Computed values

Within ωB97M-V/SMD//B3LYP-D4, the second transition state in the aqueous cleavage of the B-N bond of B(NH2)2-NHB(NH2)2 (a cluster model of boron nitride) by acid hydrolysis with H3O⁺ (3 further explicit waters, etchant at 1 mol/L, associative path; at this point: H transfer) is found to have a Wiberg bond index (WBI) for the B-N bond to the departing group of 0.89, an IAO charge on the central B atom of 0.78 e and a partial charge on the leaving nitrogen from intrinsic atomic orbital analysis of -0.85 e.